At the transition-state theory on HSE06-D3(BJ)//r2SCAN+rVV10 level, the reaction O-H* + Ru(C6H6)(chd) → O-Ru(C6H6)(chd·H)* (Ru(C6H6)(chd) = (benzene)(1,3-cyclohexadiene)ruthenium) at a full inhibitor layer of acetic acid (bound by AcOH + OH* → C2H3O2* + H2O; 0.7 per nm²) on SiOCH model surface of methylated a-SiO2 (2.8 Si-CH3/nm², 1.4 OH/nm²) (1.45 nm² slab cell, gas phase at 10 Pa) (remark: not checked against measurements; a spectator ligand has slipped on or left its metal; from a constrained structure, not a true saddle; one patch of a glass that a learned potential made; the product can fall back, so it assumes a further step that takes 1 s; the slab may have a lower form; with estimated vibrations) shows a log10 of the net rate per site in s⁻¹ at 150 °C, ignoring competing reactions of -26.1, a log10 of the net rate per site in s⁻¹ at 250 °C, ignoring competing reactions of -24.1 and a log10 of the net rate per site in s⁻¹ at 350 °C, ignoring competing reactions of -22.7.